| crystal | symmetry | system | functional | remark | result |
|---|---|---|---|---|---|
| YLuNb2O8 | No. 3 | neutral missing O atom (site 4 of 4), 24-atom cell, chemical potentials of the pure elements | SevenNet-l3i5+D3(BJ) (machine-learned potential) | - | ΔE_f 6.11 eV |
| PtSeTe | P3m1 | (11-20) surface, 3.9 Å film | DFT (LDA) | doubtful: it includes the strain energy of another functional's geometry | surface energy σ 0.98 J/m^2 |
| BaCaCuO3 | No. 12 | - | SevenNet-l3i5 (machine-learned potential) | without LO-TO splitting | highest Γ-point phonon frequency 489 cm^-1 |
| SnTaNbO6 | No. 8 | (010)-oriented surface, film thickness 3.8 Å | DFT (r2SCAN) | - | theoretical direct gap E_g,dir 3.386 eV |
| TaNi3Al2 | P4/mmm | - | DFT (r2SCAN) | - | cell volume per atom 12.5 Å3/atom |
| Mo2IrCo | P4/mmm | (110) surface, 3.8 Å film | MS0 | - | E_vac − E_F 4.47 eV |
| LaCo2BP | No. 107 | neutral P-on-B antisite defect, calculated in a cell of 25 atoms | PBEsol+DMFT | - | maximum long-time d-shell magnetic moment in the paramagnetic phase 0.153 μB; highest instantaneous on-site magnetic moment of the d electrons 1.401 μB |
| MgRh4Zn2Ge | P4/mmm | Ga substituting for Zn (site 2 of 2), 1 in 8 | DFT (r2SCAN) | - | length of lattice vector a 4.249 Å; c-axis lattice parameter 6.038 Å; ⟨d⟩ from the doped site to its 8 NNs 2.617 Å; relative variation of the volume per atom 0.045 % |
| Pb2Bi2S5 | P-3m1 | - | DFT (LDA) | - | theoretical E_gap 0.70 eV |
| SiTe2 | No. 15 | neutral Li in an interstitial position, tellurium-rich, 36 atoms/cell | OFR2 | doubtful: it includes the strain energy of another functional's geometry | ΔE_f -1.29 eV |
| Ti2Te | No. 139 | (001)-oriented surface, film thickness 13.1 Å | DFT (PBEsol) | - | surface energy σ 2.44 J/m^2 |
| FeNb2O6 | No. 12 | (010)-oriented surface, film thickness 7.5 Å | HSEsol | - | largest on-site spin moment 3.556 μB |
| ZrFeNi4 | F-43m | - | DFT (PBEsol) | - | near-Fermi-level density of states (DOS, window half-width ≈ 0.4 eV) 1.133 states/eV per atom; spin polarisation of the electronic states near the Fermi level -57.82 %; largest on-site spin moment 2.828 μB |
| Ba3Ga2 | No. 127 | neutral missing Ba atom (15-fold site), calculated in a cell of 40 atoms | SOGGA | - | near-Fermi-level density of states (DOS, window half-width ≈ 0.4 eV) 1.241 states/eV per atom |
| Cs2KRhF6 | No. 225 | (110)-oriented surface, film thickness 6.4 Å | DFT (r2SCAN) | - | E_vac − E_VBM 4.66 eV |
| Rb2Zn2OS2 | C2/m | neutral Zn vacancy, 28-atom cell, from the pure elements | DFT (PBEsol) | doubtful | ΔE_f 4.17 eV |
| MgPb2S2Se | No. 156 | (11-20)-oriented surface, film thickness 10.1 Å | hybrid DFT (HSE06) | - | surface energy σ 0.39 J/m^2 |
| Ba2ZnSi2SO6 | No. 1 | middle pair | DFT (PBEsol) | - | pair interaction energy (negative = attractive) -0.072 eV |
| Pt2B | No. 194 | - | DFT (r2SCAN) | - | length of lattice vector a 2.933 Å; c-axis lattice parameter 10.33 Å |
| V2In | No. 139 | - | DFT (PBEsol) | - | near-Fermi-level density of states (DOS, window half-width ≈ 0.2 eV) 0.705 states/eV per atom; mean magnitude of the group velocity on the Fermi surface 3.465 10⁵ m/s |
| Ti4AlSb | - | slab cut parallel to the (110) plane, ~10 Å thick, indexed on the ordered crystal's axes | HISS | - | theoretical E_gap 0.00 eV |
| TiWRu3Co3 | No. 115 | - | hybrid DFT (HSE06) | - | near-Fermi-level density of states (DOS, window half-width ≈ 0.4 eV) 0.634 states/eV per atom |
| ordered Hg0.4Zn0.6Te | No. 8 | (010)-oriented surface, film thickness 8.8 Å | hybrid DFT (HSE06) | - | surface energy σ 0.19 J/m^2 |
| Ca3PdAl3Ge2 | No. 189 | - | hybrid DFT (HSE06) | - | cell volume per atom 20.5 Å3/atom |